Simulation summary

| Formula | Case | Functional | Remark | Energy barrier for polarization reversal [meV per formula unit] |
|---|---|---|---|---|
| polar orthorhombic (Pca21) Hf0.5Zr0.5O2 with Sc on 3.12% of the cation sites and Ta on 3.12% of the cation sites | stress-free, one quasi-random Hf15Zr15ScTaO64 cell, lowest unconstrained path found for polarization reversal in 32 formula units | DFT (PBEsol) | not checked against measurements | 56.3 |
| wurtzite GaN with 16.7% B on the cation sublattice | (0001)-oriented film at +1% biaxial strain, single Ga40B8N48 special quasirandom structure, lowest unconstrained polarization-switching path found for 48 formula units | HSE06 on r2SCAN+rVV10 geometries | not checked against measurements | 94.3 |